Calculated properties

AuSbO4 [I-4] / PET-MAD-S 1.6 (machine-learned potential) / atomic volume: 15.1 A^3/atom